First-principles data

Within r²SCAN, Ge at the Σ17 (530)[001] symmetric tilt boundary in bcc Mo (1 solute atom per 0.87 nm²) (remark: not checked against measurements) is found to have a free-surface segregation energy, ΔE_seg^FS, relative to substitutional solute in bulk Mo, with the solute where cleavage leaves it (negative = segregation favored) of -2.13 eV.